Calculated properties

PET-OMat-S+D3(BJ) (machine-learned potential) run on Sb4Te5Se, sheet finished: E_mix (reference: Sb₂Se₃ and Sb₂Te₃ sheets of the same type) = -3.683 meV/atom